Calculated properties

| compound | system | theory | remark | result |
|---|---|---|---|---|
| otherwise H-covered 4H-SiC(0001) with bilayer steps | reaction H(g) + F* → HF(g) (abstraction by a radical) at a surface C atom at a step's edge, a neighbouring C bears H, 2.62 nm² cell | HSE06-D3(BJ)//r²SCAN+rVV10 | not checked against measurements | adsorption energy before reaction (negative if bound) -0.03 eV; energy of the separated products relative to the separated reactants -1.83 eV; energy of the adsorbed products relative to the separated reactants, before desorption -2.01 eV; ΔE_des of the gaseous product 0.17 eV |
| As dangling bond (back-bonded to two Ga) near the Al2O3/As-terminated GaAs(001) interface | 0.7 Å into the GaAs from interface 1, the upper As-terminated (001) face of GaAs against Al2O3, total charge +1, reaction: As-H + H on an anion → bare As + H2 | r²SCAN | one path at one site in one model; the bonds that change differ from those named; not checked against measurements | energy of the initial structure minus the summed energies of a lone neutral dangling bond, a gas-phase H2 molecule and a hole at the GaAs VB maximum 1.33 eV; activated-complex energy relative to an isolated uncharged dangling bond, H2 in vacuum and a hole at the GaAs valence-band top 1.47 eV; product-state energy referenced to the neutral dangling bond alone, gaseous H2 and a hole at the valence band edge of GaAs -0.66 eV |
| W(NtBu)2(NMe2)2 adsorbed on bare Ge(100), with buckled dimers (p(2×2)) | molecularly adsorbed at 0.39 per nm² | r²SCAN+rVV10 | - | total Bader charge summed over the adsorbate atoms, net of nuclear charge 0.10 e; E_vac(after adsorption) − E_vac(before adsorption) -1.03 eV |
| w-AlN:Sc with Sc at 41.7% of cation sites | (0001) film, in-plane biaxial strain +2%, a single quasi-random Al28Sc20N48 configuration | HSE06 on r²SCAN+rVV10 geometries | this method missed its lab check | calculated band-gap energy (counting any defect levels) 3.66 eV |
| process e⁻ + ReO2(NH2) → ReO2⁻ + NH2 (DEA, gas phase) | - | PBE0-D3(BJ)//ωB97X-D3(BJ) | not checked against measurements | thermodynamic threshold (T = 0 K) 2.20 eV |
| bare Ru(0001) | reaction iPrOH → C3H7O* + H* (by C-H scission; iPrOH = isopropanol), 1.01 nm² cell, gas at 10 Pa | transition-state theory on rev-vdW-DF2//r²SCAN+rVV10 | this method missed its lab check on sticking probabilities | Arrhenius activation energy of the surface reaction starting from the adsorbed state at 250 °C 0.49 eV; log10[k(250 °C)/s⁻¹] for the adsorbed precursor state reacting 7.4; log10(k_rev/s⁻¹) at 250 °C 5.2; log10 of the reactive sticking coefficient at 250 °C -1.4 |
| Si–O bond cleavage in Si(OSiH3)2F-OSiH3 (a cluster model of SiO2) by HF in aqueous solution | 3 extra explicit H2O, [etchant] = 1 M, associative pathway | DLPNO-CCSD(T)/CBS//B3LYP-D4 plus ωB97M-V/SMD solvation | this method missed its lab check | Gibbs free energy of association of the separated reactants into the reactant complex at 25 °C 36.2 kJ/mol; activation free energy ΔG‡ from the isolated reactants to TS1 at 25 °C (H transfer with formation of the Si-F bond) 51.4 kJ/mol; ΔG of the adduct intermediate with respect to the separate reactants at 25 °C 44.5 kJ/mol; free energy of the second transition state (Si–O bond breaking and hydrogen transfer) with respect to the isolated reactants at 25 °C 48.1 kJ/mol; G_rel of the product complex (25 °C, reference: infinitely separated reactants) 30.1 kJ/mol |
| gas-phase oxidative addition Rh(MeCp) + H2O → RhH(MeCp)(OH) | - | ωB97X-D3(BJ) | - | interatomic distance of the former O–H bond in the product 2.43 Å; O–H Mayer bond order in the product (broken bond) 0.03; length of the newly formed Rh–O bond in the product 1.91 Å; BO_Mayer(Rh–O) of the new bond in the product 0.90; length of the newly formed Rh–H bond in the product 1.57 Å; BO_Mayer(Rh–H) of the new bond in the product 0.92 |
| InGaZnO4 (amorphous, low density, 5.53 g/cm³) | O atom (bonded to 3 In and 1 Zn; 2.66 Å from the defect) at an O vacancy (charge 0; the missing O was bonded to 3 In; nearest metals In at 1.8 Å, In at 2.3 Å, In at 2.3 Å, Ga at 3.6 Å and Zn at 3.6 Å) | r²SCAN | such values missed their lab check; a learned potential made the glass | NQCC C_Q for ¹⁷O 1.96 MHz; electric-field-gradient (EFG) asymmetry η 0.52 |
| gaseous NbO2Br⁺ | doublet, cation of: bromodioxoniobium | ωB97X-D3(BJ) | - | highest Hirshfeld atomic spin density on any O atom 0.89; Hirshfeld spin density on Br 0.01 |
| a-InZnO (In:Zn = 2:1) | In atom (with a share of the trapped electrons; neighbours O at 2.09, 2.11 and 2.18 Å; nearest metal In at 3.06 Å; 2.81 Å from the defect) at interstitial H (charge -1; as a hydroxyl; nearest metals Zn at 2.5 Å, Zn at 2.6 Å, In at 2.6 Å, In at 2.6 Å and In at 2.8 Å) | r²SCAN | a learned potential made the glass; it may ionize in a larger cell; metals trap two of the electrons, and in HSE06 such forms are almost never as stable as charge +1; includes a lasting rearrangement of the glass | number of s electrons gained within the atom's sphere on introducing the defect 0.10 |
| t-ZrO2 (101) slab in vacuum (P42/nmc, 5 cation layers) | indexing cell 3.6 Å × 3.6 Å × 5.2 Å, O-to-NH substitution density of 4 per 45 Å² per side | one-shot HSE06 on r²SCAN+rVV10 orbitals and geometries | not checked against measurements | specific surface energy (mean of both faces, relative to the crystal and free NH3 and H2O at 0 K) 2.69 J m⁻²; formation energy relative to bulk monoclinic P21/c and gas-phase NH3 and H2O at 0 K 861.5 meV per cation; bulk energy difference ΔE, parent phase minus monoclinic (P21/c) phase 96.6 meV per cation; formation energy per NH replacing one O of the pristine slab, using NH3 and producing H2O (negative if favorable) 1.089 eV |
| a-GaZnO (Ga:Zn = 1:1) | O atom (of a hydroxyl; neighbours Ga at 1.87 Å (which has 4 O), Ga at 2.06 Å (5 O); H at 0.972 Å; 0.97 Å from the defect) at interstitial H (charge +1; as a hydroxyl; nearest metals Ga at 2.4 Å, Ga at 2.4 Å, Ga at 2.9 Å, Ga at 3.1 Å and Ga at 3.7 Å) | HSE06 on r²SCAN geometries | such values missed their lab check; a learned potential made the glass | NQCC C_Q for ¹⁷O 7.39 MHz; electric-field-gradient (EFG) asymmetry η 0.67 |
| NiAl (CsCl prototype), Σ3 (111)[1-10] symmetric tilt grain boundary, Si on Ni site | solute concentration at the boundary of 1 atom/0.57 nm² | RPBE | not checked against measurements | minimum segregation energy over all sites, relative to a substitutional site in bulk NiAl (negative if bound) -1.17 eV |
| bare (0001)-oriented cobalt surface | surface Co atom (bonded to 9 Co, and to F of the adsorbate; level with the adsorbate-free surface's top heavy atom; one of 6 alike) beside reacted NF3 (split into N (on Co) and 3 × F (on Co)), surface concentration Γ = 1.19 nm⁻² | PBEsol ΔSCF on r²SCAN+rVV10 geometries | its lab check passed, but had no case like this; its calibration, in a metal, may not carry over; other products may be lower; about the mean of a spin-split line | Fermi-referenced Co 2p3/2 XPS binding energy calibrated to a single measured peak 778.18 eV |
| GaSb | substitutional Fe impurity at the Ga site | DD-RSH-CAM | this method missed its lab check | highest thermodynamically stable charge state 0.00 e; lowest stable defect charge state -1 e |
| the gas-phase dissociative ionization e⁻ + PtMe3(OH) → PtMe2(OH)⁺ + CH3 + 2 e⁻ | - | ωB97M-V//ωB97X-D3(BJ) | not checked against measurements | thermodynamic threshold (T = 0 K) 9.97 eV |
| amorphous HfO2 with 6.7 OH per nm² | reaction MoCl5 → MoCl4* + Cl* at a full inhibitor layer of bis(dimethylamino)dimethylsilane (bound by SiMe2(NMe2)2 + H* → SiC4H12N* + C2H7N; 1.7 per nm²), less one molecule per cell,, 1.19 nm² cell, gas at 10 Pa | transition-state theory on rev-vdW-DF2//r²SCAN+rVV10 | not checked against measurements; from a constrained structure, not a true saddle; in the adsorbed product the ligand only bridges to the surface; its electronic state is in doubt; one patch of a glass that a learned potential made; the product can fall back, so it assumes a further step that takes 1 s; the top lies beyond the product, and no barrier on the way was located; with estimated vibrations | log10 of the net turnover frequency in s⁻¹ at 550 °C, neglecting competing reactions -3.6 |
| a-GaZnO (Ga:Zn = 2:1) | O atom (of a hydroxyl; neighbours Ga at 1.92 Å (which has 4 O), Zn at 2.01 Å (4 O), Zn at 2.18 Å (4 O); H at 0.985 Å; 0.98 Å from the defect) at interstitial H (charge +1; as a hydroxyl; nearest metals Ga at 2.4 Å, Zn at 2.5 Å, Ga at 2.7 Å, Ga at 2.8 Å and Zn at 2.8 Å) | HSE06 on r²SCAN geometries | such values missed their lab check; a learned potential made the glass | NQCC C_Q for ¹⁷O -5.20 MHz; electric-field-gradient (EFG) asymmetry η 0.80 |
| an adlayer of Cp on Si-terminated Mo3Si(110) | 2.03 nm² cell | optB88-vdW//rev-vdW-DF2 | not checked against measurements | average formation energy per adsorbate at a coverage of 0.5 nm⁻², relative to gas-phase CH4 and H2 5.22 eV; average formation energy per adsorbate at a coverage of 1.5 nm⁻², relative to gas-phase CH4 and H2 5.17 eV; average formation energy per adsorbate at a coverage of 2.0 nm⁻², relative to gas-phase CH4 and H2 5.16 eV; average formation energy per adsorbate at a coverage of 2.5 nm⁻², relative to gas-phase CH4 and H2 5.18 eV; average formation energy per adsorbate at a coverage of 3.0 nm⁻², relative to gas-phase CH4 and H2 5.25 eV; average formation energy per adsorbate at a coverage of 3.4 nm⁻², relative to gas-phase CH4 and H2 5.33 eV |
| bimolecular oxidative-addition reaction between Ru(CO)3(g) and HI(g) producing RuHI(CO)3(g) | - | collision theory for hard spheres 5 Å across | not checked against measurements; no saddle was found, and the real rate may be far lower; may be far slower at low pressure | upper limit to log₁₀ k at 100 °C (high-pressure limit, k in cm³ molecule⁻¹ s⁻¹) -9.6; upper limit to log₁₀ k at 200 °C (high-pressure limit, k in cm³ molecule⁻¹ s⁻¹) -9.5; upper limit to log₁₀ k at 300 °C (high-pressure limit, k in cm³ molecule⁻¹ s⁻¹) -9.5; upper limit to log₁₀ k at 400 °C (high-pressure limit, k in cm³ molecule⁻¹ s⁻¹) -9.5 |
| gas-phase dissociation MeCp⁺ → C6H6 (SMILES CC1=CC=C[C]1) + H⁺ | parent molecule: methylcyclopentadienyl radical | ωB97M-V//ωB97X-D3(BJ) | not checked against measurements; a ground state's spin is unsure | 0 K dissociation energy 10.34 eV |
| self-trapped holes (a peroxide at charge +2) in amorphous In-Ga-Zn oxide (In:Ga:Zn = 1:3:2) | on atoms within a few Å of an O site at the top of the valence band, originally bonded to Zn at 1.89 Å, Zn at 1.98 Å, In at 2.04 Å, Fermi level at the conduction band minimum, against the perfect film | HSE06 (relaxed in HSE06) | a learned potential made the glass; not checked against measurements, and a related check on crystals missed; one site in one model | E_form, charge state +2 3.69 eV; E_form, charge state +1 1.86 eV |
| the gas-phase abstraction BBr3 + SiCl3 → BBr2 + SiBrCl3 | - | CCSD(T)//ωB97X-D3(BJ) | the same calculation in ωB97M-V missed its lab check on activation energies; its basis overbinds saddles with such heavy atoms, so the barrier is probably too low | enthalpic barrier at 298 K from infinitely separated reactants along the doublet reaction path 45.6 kJ/mol |